Simulation summary

am-InGaZnO4, O atom (neighbours Ga at 1.90 Å (which has 5 O), Zn at 2.03 Å (5 O), In at 2.08 Å (4 O); 2.6 Å from the defect) at an O vacancy holding one H (charge +1; as H on metal; the missing O was bonded to 2 In, 1 Ga and 1 Zn; nearest metals In at 2.0 Å, Zn at 2.1 Å, Ga at 2.2 Å, In at 2.8 Å and Zn at 3.2 Å) | LAK ΔSCF on r2SCAN geometries (remark: not checked against measurements; a learned potential made the glass; without the cell's charged background, about 0.2 eV higher per unit of positive charge) | core-electron binding energy shift ΔCEBE of O 1s from the O mean in the defect-free film: -0.19 eV